First-principles data

## model Ru native oxide: disordered RuO2 overlayer on Ru(0001), 3.8 OH per nm², reaction Ru(tmm)(CO)3 → Ru(tmm)(CO)2* + CO (Ru(tmm)(CO)3 = tricarbonyl(trimethylenemethane)ruthenium) at a full inhibitor layer of (dimethylamino)trimethylsilane (bound by SiMe3(NMe2) + H* → SiC3H9* + C2H7N; 2.5 per nm²), slab cell with a surface area of 1.57 nm²
rev-vdW-DF2//r2SCAN+rVV10 results
remark: not checked against measurements; a surface atom is drawn up, over an unknown barrier; its electronic state is in doubt; one patch of a glass that a learned potential made
overall reaction energy, separated reactants to separated products: 1.93 eV

## polar orthorhombic (Pca21) Hf0.5Zr0.5O2 with Ba on 3.12% of the cation sites and compensating vacancies on 1.56% of the O sites, (001) film at -3% biaxial strain, one quasi-random Zr16Hf15BaO63 cell
PBEsol results
remark: not checked against measurements
cell length a: 5.104 Å
lattice parameter b: 4.886 Å
c-axis lattice parameter: 5.192 Å

## indium gallium zinc oxide (InGaZnO4) in P2/m, substitutional Hf on the In site adjacent to an O self-interstitial, no cation disorder, lowest-energy defect geometry at each charge
DD-r2SCAN results
remark: not checked against measurements
algebraically smallest eigenvalue of Pij, the elastic dipole tensor, in the -1 charge state with EF at the valence-band edge (positive if the crystal expands): -1.3 eV
P2 (principal elastic dipole components ordered P1 ≤ P2 ≤ P3, positive = expansive), q = -1, EF = E_VBM: 5.0 eV
P1 in the -1 charge state for EF = Ev (elastic dipole principal values ordered P1 ≥ P2 ≥ P3, positive for dilatation of the crystal): 11.9 eV

## amorphous indium gallium zinc oxide with an atomic ratio of In:Ga:Zn = 3:1:1, In atom (bonded to 5 O at 2.07 to 2.32 Å), quenched structure 4, no defects
HSE06 on r2SCAN geometries results
remark: such values missed their lab check, which had only other elements; a learned potential made the glass; the sign means little, as η is near 1
indium-115 quadrupolar coupling C_Q: 212 MHz

## mono-H-terminated Si(100)-(2×1) (one H bonded to each dimer atom), etch step F2(g) → F (on a further Si and a further Si) + F (on the site's own Si), with the surface's Si-Si parted (the first reaction of F2 near the Si-Si dimer bond of (*Si)2(*SiH)SiH), A = 1.18 nm² per surface cell
RPBE//r2SCAN+rVV10 results
remark: not checked against measurements
E(product) − E(separated reactants): -5.02 eV

## dissociative attachment process e + SeOF2 → O⁻ + SeF2 in the gas phase
CCSD(T)//ωB97X-D3(BJ) results
remark: not checked against measurements
thermochemical threshold at 0 K: 3.15 eV

## the gas-phase reaction SiH3N(CH3)2 → SiHN(CH3)2 + H2
r2SCAN-D4//PBE0-D3(BJ) results
remark: not checked against measurements
ΔH_rxn at 298 K: 155.9 kJ mol⁻¹

## the gas-phase dissociative ionization e⁻ + Sb(CF3)Cl2 → SbCl2 + CF3⁺ + 2 e⁻
ωB97M-V//ωB97X-D3(BJ) results
remark: not checked against measurements
thermochemical threshold at 0 K: 11.22 eV

## gas-phase dissociative electron attachment e⁻ + MgCl(NMe2) → Mg(NMe2) + Cl⁻
CCSD(T)//ωB97X-D3(BJ) results
remark: not checked against measurements
thermochemical threshold at 0 K: 1.31 eV

## aqueous-phase scission of the germanium–oxygen bond in Ge(OH)3-OGe(OH)3 (a molecular model for GeO2) by H2O2 (whose oxygen–oxygen bond stays intact), with 3 extra explicit water molecules and 1 M etchant, via an associative route
ωB97M-V/SMD//B3LYP-D4 results
remark: this method missed its lab check
ΔG‡ at 25 °C (maximum rise in G from the reactants or any prior minimum): 47.1 kJ mol⁻¹
log10 k (Eyring, per bond, k in s⁻¹, 25 °C, 1 M etchant): 4.5
decimal logarithm of the second-order Eyring rate coefficient per bond in dm³ mol⁻¹ s⁻¹ at 25 °C and infinite dilution: 4.5

## hexagonal ZnO (P63mc) with Sn substituting for 6.25% of the Zn atoms (2.6×10²¹ cm⁻³), without spin-orbit coupling, periodic arrangement of neutral dopant atoms, undoped bulk r2SCAN cell dimensions
HSE06 on r2SCAN geometries results
remark: not checked against measurements
calculated band gap of the pristine host: 2.514 eV
calculated occupied–unoccupied gap of the doped cell on the sampled k-grid: 1.510 eV

## non-crystalline In-Ga oxide of metal composition In:Ga = 3:1, Ga atom (neighbours O at 1.91, 1.91, 1.92 and 1.93 Å; H at 1.68 Å; nearest metal Ga at 3.21 Å; 1.68 Å from the defect) at interstitial H (charge -1; as H on metal; nearest metals Ga at 1.7 Å, In at 1.7 Å, Ga at 2.6 Å, In at 2.9 Å and In at 3.4 Å)
HSE06 ΔSCF on r2SCAN geometries results
remark: not checked against measurements; a learned potential made the glass; usually not the lowest form at this charge; includes a lasting rearrangement of the glass; without the cell's charged background, about 0.2 eV higher per unit of positive charge
Ga 2p binding energy relative to the average for gallium in the defect-free film: -0.26 eV

## LuAuIn in P-62m, geometry optimized at the r²SCAN level
r2SCAN + Boltzmann transport with a constant mean free path results
remark: this method missed its lab check; so anisotropic that a polycrystal's value can lie far from the mean
low-field ordinary Hall constant at 295 K for a field applied along the a direction (positive if hole-like): 2.74 ×10⁻¹⁰ m³/C
295 K low-field ordinary Hall coefficient (B along c, electrons negative, holes positive): 51.1 ×10⁻¹⁰ m³/C
orientationally averaged weak-field ordinary Hall coefficient at 295 K: 18.9 ×10⁻¹⁰ m³/C

## amorphous indium gallium zinc oxide with an atomic ratio of In:Ga:Zn = 5:1:6, In atom (bonded to 6 O; 3.72 Å from the defect) at an O vacancy holding one H (charge -1; as H on metal; the missing O was bonded to 4 In; nearest metals In at 1.7 Å, In at 2.2 Å, In at 2.3 Å, In at 2.6 Å and In at 3.7 Å)
LAK on r2SCAN geometries results
remark: such values missed their lab check, which had only other elements; a learned potential made the glass; it may ionize in a larger cell; metals trap two of the electrons, and in HSE06 such forms are almost never as stable as charge +1; the sign means little, as η is near 1
indium-115 quadrupolar coupling C_Q: -179 MHz

## SiO2 on Si0.75Ge0.25(110) pseudomorphic to Si, Si vacancy (charge -1; spin moment 1 μB; 4.5 Å into the Si0.75Ge0.25 from the interface; nearest its centre are Si at 2.0 Å, Ge at 2.0 Å and Si at 2.3 Å) in a stack
PBEsol on HSE06 geometries results
remark: atoms' shifts narrowly missed their lab check; one small model of the interface
defect-induced initial-state Si 2p core-level shift for one atom 2.0 Å from the defect center: 0.30 eV
defect-induced initial-state Ge 2p core-level shift for one atom 2.0 Å from the defect center: -0.12 eV
defect-induced initial-state Si 2p core-level shift for one atom 2.3 Å from the defect center: -0.96 eV
defect-induced initial-state Si 2p core-level shift for one atom 2.4 Å from the defect center: -0.19 eV
defect-induced initial-state Ge 2p core-level shift for one atom 3.4 Å from the defect center: -0.14 eV
defect-induced initial-state Si 2p core-level shift for one atom 3.6 Å from the defect center: 0.10 eV

## adsorbed layer of P atoms on Al/Ir-terminated IrAl(110), lateral cell area: 1.02 nm²
rev-vdW-DF2 results
φ (coverage 7.8 nm⁻²): 5.10 eV
adsorbate Bader charge, averaged over the adlayer, at 7.8 adsorbates/nm²: -0.25 e
φ (coverage 9.8 nm⁻²): 5.02 eV
adsorbate Bader charge, averaged over the adlayer, at 9.8 adsorbates/nm²: -0.14 e
φ (coverage 11.7 nm⁻²): 4.78 eV
adsorbate Bader charge, averaged over the adlayer, at 11.7 adsorbates/nm²: -0.18 e

## the gas-phase dissociative ionization e⁻ + tmeda → CH2NMe2⁺ + CH2NMe2 + 2 e⁻, parent molecule: tetramethylethylenediamine
CCSD(T)//ωB97X-D3(BJ) results
thermochemical threshold at 0 K: 8.53 eV

## Co native oxide surface model: wurtzite CoO(0001), 5.7 OH/nm², all bridging, reaction [C6H6N]* + Hf(NMe2)4 → NMe2* + [C6H6N]Hf(NMe2)3 (Hf(NMe2)4 = tetrakis(dimethylamido)hafnium) at a full inhibitor layer of aniline (bound by aniline + OH* → C6H6N* + H2O; 3.6 per nm²), less one molecule per cell,, 1.40 nm² supercell, gas pressure 10 Pa
transition-state theory on r2SCAN+rVV10 results
remark: not checked against measurements; a higher saddle may lie on the way; from a constrained structure, not a true saddle; in the adsorbed product the ligand only bridges to the surface; the products lie above the transition state; the top may be a constrained point on the way into the layer; with estimated vibrations
log10 of the net rate per site in s⁻¹ at 150 °C, ignoring competing reactions: 1.1
log10 of the net rate per site in s⁻¹ at 250 °C, ignoring competing reactions: 0.8
log10 of the net rate per site in s⁻¹ at 350 °C, ignoring competing reactions: 0.2

## reaction TeBr2(g) + e⁻ → TeBr⁻(g) + Br(g)
r2SCAN-D4//ωB97X-D3(BJ) results
remark: not checked against measurements
thermochemical threshold at 0 K: -0.16 eV

## non-crystalline In-Ga oxide of metal composition In:Ga = 1:2, In atom (neighbours O at 2.08, 2.14, 2.20, 2.30 and 2.57 Å; H at 1.77 Å; nearest metal Ga at 3.05 Å; 1.77 Å from the defect) at an O vacancy holding one H (charge -1; as H on metal; the missing O was bonded to 4 In; nearest metals In at 2.0 Å, In at 2.1 Å, In at 2.2 Å, In at 2.8 Å and Ga at 3.3 Å)
r²SCAN results
remark: such values missed their lab check, which had only other elements; a learned potential made the glass; metals trap two of the electrons, and in HSE06 such forms are almost never as stable as charge +1
indium-115 quadrupolar coupling C_Q: -303 MHz
EFG asymmetry parameter η: 0.57

## ZB gallium(III) arsenide, substitutional F on the As site, q = +2
r²SCAN results
average partial charge from Bader analysis of 2 gallium atoms 2.1 Å away from the defect center: 0.87 e
average partial charge from Bader analysis of 2 gallium atoms 3.5 Å away from the defect center: 0.64 e
average partial charge from Bader analysis of 4 arsenic atoms 3.5 Å away from the defect center: -0.66 e
Bader charge on a single As atom at 3.9 Å from the defect centre: -0.66 e
Bader charge on a single As atom at 4.0 Å from the defect centre: -0.66 e
average partial charge from Bader analysis of 2 gallium atoms 4.1 Å away from the defect center: 0.67 e

## the reaction SiH2Cl* → SiHCl* + H* on Ni/Si-terminated NiSi(111)
harmonic transition-state theory on rev-vdW-DF2 results
remark: this method missed its lab check on barriers
log10 kf(200 °C) in s⁻¹: 8.2
log10 kf(300 °C) in s⁻¹: 8.9
log10 kf(400 °C) in s⁻¹: 9.5
log10(k_rev/s⁻¹) at 300 °C, per site at unit coverages: 4.9

## an isolated pair of neutral C and Cs atoms, lowest electronic state found, relative to the separate atoms
scalar-relativistic MP2 results
remark: not checked against measurements
interaction energy at a separation of 0.45 Å: 948.4 eV
interaction energy at a separation of 0.5 Å: 708.9 eV
interaction energy at a separation of 0.6 Å: 409.9 eV
interaction energy at a separation of 0.7 Å: 251.3 eV
interaction energy at a separation of 0.8 Å: 162.1 eV
interaction energy at a separation of 0.9 Å: 107.3 eV

## dissociation of adsorbed BHBr into adsorbed BBr and H on Mo(110)
rev-vdW-DF2 results
length of the breaking B-H bond in the transition state: 1.72 Å
ν‡ (magnitude of the imaginary frequency, fixed slab): 654 cm-1
q_ads(TS), net Bader charge: -0.84 e
ΔZPE‡ (forward): -0.08 eV

## gas-phase dissociative ionization e⁻ + Ru(Me-amd)2(CO)2 → Ru(Me-amd)(CO)2⁺ + Me-amd + 2 e⁻, Me-amd: N,N'-dimethylacetamidinato
PBE0-D3(BJ)//ωB97X-D3(BJ) results
remark: not checked against measurements; a ground state's spin is unsure
thermochemical threshold at 0 K: 10.03 eV

## CF3/a-SiO2 with 4.1 surface OH groups per nm², coverage 0.69 × 10¹⁴ cm⁻², molecular state
r2SCAN+rVV10 results
remark: one small patch, and a learned potential made the glass; the surface is metastable, as it has a lower form; at best metastable, as a reacted form is lower in r2SCAN+rVV10
d_min(C_ads···O_surf), nonbonded: 3.04 Å
maximum change in C–F bond length upon adsorption: 0.003 Å

## unpassivated TiN(100) surface, etch step Cl2(g) → 2 Cl (each on 1 Ti) (Cl2 breaking its Cl-Cl bond), A = 1.16 nm² per surface cell
rev-vdW-DF2//r2SCAN+rVV10 results
remark: not checked against measurements
E(product) − E(separated reactants): -4.83 eV

## reaction RhH(CO)4(g) + 4 O3(g) → Rh(s) + 4 CO2(g) + 1/2 H2(g) + 4 O2(g)
RPBE//rev-vdW-DF2 results
remark: this method missed its lab check, putting depositions too far uphill
electronic energy of reaction: -15.96 eV
ΔG at 200 °C with each gas at 1 bar: -17.71 eV
ΔG at 300 °C with each gas at 1 bar: -18.10 eV
ΔG at 400 °C with each gas at 1 bar: -18.47 eV

## 180° domain wall on (11-20) in R3c LiNb0.250Ta0.750O3, the Y wall, one random arrangement of 220 sites
LDA on r2SCAN+rVV10 geometries results
remark: not checked against measurements
wall energy: 78 mJ/m²
mean barrier for sideways motion of the flat domain wall by one step: 27 mJ/m²

## Ru_n cluster (n = 4) adsorbed on a 1T-phase HfS2 monolayer, lowest-energy 3D or upright configuration
r2SCAN+rVV10 results
minimum intra-cluster Ru-Ru bond length: 2.37 Å
minimum distance to surface S atoms: 2.18 Å
Bader net charge on the supported cluster (positive = electron-deficient): 0.38 e
Hirshfeld net spin population N↑ − N↓ of the cluster: 3.7 μB
E_adh (vs. isolated cluster at its as-adsorbed geometry, positive if bound): 7.21 eV

## gaseous FeCpCl(CO)2, name: dicarbonylchloro(cyclopentadienyl)iron
ωB97X-D3(BJ) results
ZPVE: 2.862 eV

## OSG network (SiCOH) of composition Si27C18O45H54 with 1.5 silicon atoms per CH3 group, one H2O molecule, at the critical doorway of a single cell, a ring made of 7 Si and 7 O, centred 2.22 Å from the nearest atom in the unperturbed glass structure, closest approach (H–H) of 1.95 Å
PBE0-D3(BJ) on r2SCAN+rVV10 geometries results
remark: not checked against measurements; the glass is a bond-switching model; a lower path may be missing
energy barrier for permeation from the gas phase to the highest saddle point on the most favourable path through the glass: 0.17 eV
diffusion energy barrier ΔE_diff (top of the easiest pathway through the glass, with the lowest-energy site as zero): 0.59 eV